Calculated properties

Q: What does r2SCAN+DMFT at 600 K, paramagnetic give for orthorhombic LaTiO3 (Pnma) (double counting: following, kelvin: 600)?
A: The largest long-time local moment (z component, paramagnetic DMFT) is 0.89 Bohr magnetons.